Calculated properties

Q: What does r2SCAN give for Li2Cu3(SeO3)2(SeO4)2 (space group C2/c)?
A: The magnetic moment is 0.0 μB per atom.

Task: estimate the r2SCAN+U result for Ba3YTi2O8 (space group P-1).
Answer: magnetic moment 0.0 μB per atom

Q: What does r2SCAN give for CoNi (space group Pmma)?
A: The magnetic moment is 1.3 μB per atom.
In the lab, Co0.5Ni0.5 (alloy, fcc, Fm-3m) shows a saturation moment per atom of 1.173 μB (298 K).

Task: estimate the r2SCAN result for YTiCo4 (space group F-43m).
Answer: magnetic moment 0.6 μB per atom

Q: What does r2SCAN give for Zr6C2N (space group P-31m)?
A: The magnetic moment is 0.2 μB per atom.

Task: estimate the r2SCAN result for TlCu4F7 (space group Immm).
Answer: magnetic moment 0.2 μB per atom

Q: What does r2SCAN give for Ti4PtZn3 (space group Pmma)?
A: The magnetic moment is 0.0 μB per atom.

Q: What does r2SCAN give for Mn4Co11Ga5 (space group R-3m)?
A: The magnetic moment is 0.0 μB per atom.

Q: What does r2SCAN give for Hf2ZrTiN (space group P4/mmm)?
A: The magnetic moment is 0.0 μB per atom.

Q: What does r2SCAN give for CrCoNiRh (space group Pmmm)?
A: The magnetic moment is 0.1 μB per atom.

Task: estimate the r2SCAN result for Gd2(CN2)3 (space group R-3c).
Answer: magnetic moment 0.0 μB per atom

Task: estimate the r2SCAN result for TaV2Ga (space group P4/mmm).
Answer: magnetic moment 0.0 μB per atom